Calculations on a Hf dopant on a Nb site (next to 1 C and 5 N) in Ti5Nb3C2N6 (Pm) (1 in 6) with PET-MAD-S 1.6 (machine-learned potential) yield a ΔE_sub of -1.4 eV.